the reaction Ru(EtCp)2(g) + 14 O2(g) → Ru(s) + 14 CO2(g) + 9 H2(g)
functional: optB88-vdW//rev-vdW-DF2
remark: this method missed its lab check, putting depositions too far uphill
ZPE-uncorrected reaction energy (electronic energies only): -54.68 eV
thermodynamic driving force as ΔG of reaction at 200 °C, each gas at 1 bar: -60.26 eV
thermodynamic driving force as ΔG of reaction at 300 °C, each gas at 1 bar: -61.16 eV
thermodynamic driving force as ΔG of reaction at 400 °C, each gas at 1 bar: -62.09 eV